Simulation summary

With DFT (r2SCAN), we obtain for Mo5W2V (I4/mmm, tetragonal) an average Bader volume of V of 10.7 Å3, an average Bader volume of W of 16.9 Å3 and an average Bader volume of Mo of 15.8 Å3.